1. ZrTi3N4 [C2/m], +1.5% strain along [001], no Poisson relaxation: WC DOS within ~0.2 eV of E_F 0.408 states/eV per atom, strain energy 3.301 meV atom⁻¹, longitudinal stress in uniaxial tension (+) or compression (−) 6.825 GPa